Cu2SnCl6 (R-3), freestanding sheet, 1L nanosheet
functional: HSE06+D3
mean distance to the closest neighbouring atom: 2.281 Å
thickness between the outermost atoms: 2.878 Å
a: 6.447 Å

AgCo2NiF8 (010) surface (Cmmm), 10.2 Å thick layer
functional: PBEsol+DMFT
remark: not the ground state
largest long-lived d-shell local moment in the paramagnetic state: 2.907 μB
maximum instantaneous local moment of a d shell: 2.923 μB

ZrFe4Si2 (P42/mnm), (001) surface, 3.7 Å film
functional: DFT (PBEsol)
magnetic moment: 1.12 μB per atom

CsIF (001) surface (I4/mmm), 10.5 Å thick layer
functional: r2SCAN meta-GGA
work function Φ: 6.30 eV

CuCdHgAlSe4 (I-4)
functional: SCAN
ΔE_f: -0.59 eV atom⁻¹

Ca2Cr3O8 (C2/m), neutral Ca vacancy defect, 26-atom supercell, referenced to the pure elements
functional: HSE06 hybrid DFT
remark: doubtful: it includes the strain energy of another functional's geometry
E_f: 9.05 eV

BeY3CrS7 (P6_3), Br replacing S (site 2 of 3), 1/14 substitution
functional: TASK
remark: not the ground state
total spin magnetic moment of the cell: 7 μB
maximum spin magnetic moment on a single atom: 3.662 μB

NbMo15 (Pm-3m), neutral Nb-on-Mo antisite (site 1 of 4), 32-atom cell
functional: HSE06 hybrid DFT
electronic DOS in a window of about ±0.4 eV centered on the Fermi energy: 0.419 states/eV per atom